{"formula": "ZrHfCGe", "sg": "P-6m2", "case": "neutral Zr vacancy, 32-atom supercell, referenced to the pure elements", "xc": "DFT-HSE06", "remark": "doubtful: it includes the strain energy of another functional's geometry", "E_f [eV]": 4.84}
{"formula": "BaAs3", "sg": "C2/m", "xc": "GAM", "density of states within about 0.4 eV of the Fermi energy [states/eV per atom]": 0.135}
{"formula": "InNi3Sc4", "sg": "C2/m", "xc": "DFT-r2SCAN", "remark": "doubtful: the k-mesh, or the interpolation on it, may be too coarse", "a-axis length [Å]": 7.974, "b [Å]": 4.613, "lattice parameter c [Å]": 7.964}
{"formula": "Pt2GdGe2", "sg": "P4/nmm", "case": "neutral Pt vacancy (4-fold site), calculated in a cell of 30 atoms", "xc": "DFT-PBEsol", "average outward displacement of the defect's nearest neighbors [Å]": -0.215, "maximum host-atom displacement [Å]": 0.218}
{"formula": "AlCsSe2", "sg": "Ama2", "case": "Si replacing Al, sublattice concentration 1/8", "xc": "DFT-r2SCAN", "net spin magnetization integrated over the cell [μB]": 1, "maximum site-projected spin moment [μB]": 0.242}
{"formula": "HBiSe2O6", "sg": "Cmc21", "case": "sheet, 3 layers", "xc": "r2SCAN+D3(BJ)", "remark": "doubtful: the cell may not be fully relaxed", "cleavage energy E_cl [J/m²]": 0.19}
{"formula": "InAg2Au3 (11-20)", "sg": "P-6m2", "case": "slab thickness = 5.9 Å", "xc": "HSE12s", "remark": "doubtful: it includes the strain energy of another functional's geometry", "γ_surf [J/m²]": 0.73}
{"formula": "NbZr3C4", "sg": "Cmmm", "xc": "DFT-PBEsol", "density of states within about 0.4 eV of the Fermi energy [states/eV per atom]": 0.250}
{"formula": "Ga2Rh4FeAg", "sg": "P4/mmm", "xc": "DFT-HSE06", "calculated band gap [eV]": 0.00}
{"formula": "Al3Ni2W3", "sg": "P-62m", "xc": "DFT-r2SCAN", "cell volume per atom [Å³ per atom]": 14.4}
{"formula": "Ni2CuAl3", "sg": "P4/mmm", "case": "(110) surface, 8.2 Å film", "xc": "DFT-HSE06", "vacuum work function [eV]": 4.78}
{"formula": "Ni3Bi2Se2", "sg": "I213", "case": "neutral Se vacancy, 28-atom cell, from the pure elements", "xc": "DFT (LDA)", "remark": "doubtful: it includes the strain energy of another functional's geometry", "E_f [eV]": 2.37}